Simulation summary

At the PBEsol level, cubic Laves phase GdPt2 shows a lattice constant a of 7.613 Å, a density of 16.48 g/cm³ and a mean distance to the nearest neighbour of 2.846 Å. As measured, GdPt2 (Fd-3m) has a = 7.577 Å (C15 Cu2Mg type).